First-principles data

one additional F atom incorporated in an amorphous W2N matrix, in one cell, at the highest saddle of the easiest endless path, with nearby atoms W 2.06, W 2.08, W 2.26, W 2.51 Å away, without zero-point energy
functional: PBEsol on rescaled r2SCAN geometries
remark: not checked against measurements; a cell of the glass isn't fully settled; for H in metallic glasses such barriers are mostly above the measured ones; a learned potential made the glass
per-atom permeation barrier relative to gaseous F2: -0.14 eV

vacuum-separated Hf0.5Zr0.5O2 (010) slab containing 6 cation planes and constructed from the antipolar orthorhombic structure (space group Pbca), indexed with a = 10.0 Å, b = 5.2 Å, c = 5.1 Å, alternating Hf/Zr layers, coverage of 2 H2O per 51 Å² surface cell on each side
functional: r2SCAN on r2SCAN+rVV10 geometries
remark: not checked against measurements; sensitive to the arrangement of H
magnitude of the vacuum-level offset between the two faces: 0.26 eV

TiN (Fm-3m), in shear on (001) along [110], other stresses relaxed
functional: r2SCAN meta-GGA
shear-induced dilatation at 1.4% shear strain: 0.0 %
shear-induced dilatation at 3.5% shear strain: 0.0 %
shear-induced dilatation at 7% shear strain: 0.0 %
shear-induced dilatation at 10.5% shear strain: 0.0 %
shear-induced dilatation at 14% shear strain: 0.1 %
shear-induced dilatation at 17.5% shear strain: 0.2 %

gaseous ZrPh(OMe)3
functional: PBE0-D3(BJ)
d(Zr-C), centre to ligand: 2.247 angstrom
d(Zr-O), centre to ligand: 1.918 angstrom
intrinsic atomic orbital charge on the central Zr: 1.54 e
QTAIM charge on the central Zr: 2.54 e

amorphous Al2O3 surface with an OH density of 7.2 nm⁻², reaction MoCl5 → MoCl4* + Cl* at a full inhibitor layer of CF3C2H4SH (bound by CF3C2H4SH + OH* → C3H4SF3* + H2O; 2.7 per nm²), less one molecule per cell,, 1.11 nm² slab cell, gas phase at 10 Pa
functional: transition-state theory on HSE06-D3(BJ)//r2SCAN+rVV10
remark: not checked against measurements; a product has no bond to the surface, and might desorb; from a constrained structure, not a true saddle; one patch of a glass that a learned potential made; other bonds change too; the product can fall back, so it assumes a further step that takes 1 s; the slab has a lower form; with estimated vibrations
log10 of net reaction events per site per second at 250 °C, disregarding competing reactions: -1.2
log10 of net reaction events per site per second at 400 °C, disregarding competing reactions: 1.1
log10 of net reaction events per site per second at 550 °C, disregarding competing reactions: 0.4

coincidence interface of Cu(111) with bcc Ta(110), 14:10 coincidence cell, rotation angle 10.2°, Ta strained by 3.1% and -2.7%
functional: r2SCAN meta-GGA
remark: an idealized interface
smallest cross-interface Cu-Ta distance: 2.53 angstrom

alpha-quartz SiO2 (P3_221), vacancy–zirconium complex (V_O–Zr_Si), charge +1, spin 1/2, about C1 symmetry, nucleus: Zr with 3 O at 1.89 Å, part of the defect, 3.03 Å from the atom with the most spin
functional: DD-PBE0 on HSE06 geometries
remark: this charge is never the stable one
quadrupole interaction constant eQV_zz/h for zirconium-91: -36.8 MHz
∫(ρ↑ − ρ↓) dV over the atom's Voronoi cell: 0.280 electrons

amorphous In-Ga-Zn oxide (In:Ga:Zn = 1:2:1), Ga atom (bonded to 4 O; 3.45 Å from the defect) at an O vacancy (charge +2; the missing O was bonded to 1 In and 2 Ga; nearest metals Ga at 2.1 Å, In at 2.4 Å, Ga at 2.5 Å, Ga at 3.2 Å and Ga at 3.4 Å)
functional: LAK on r2SCAN geometries
remark: such values missed their lab check; a learned potential made the glass
C_Q (e²qQ/h) of ⁷¹Ga: 6.8 MHz